Computed values

Within PBEsol, MoPAs (Cm) is found to have a volume of 15.5 A^3/atom.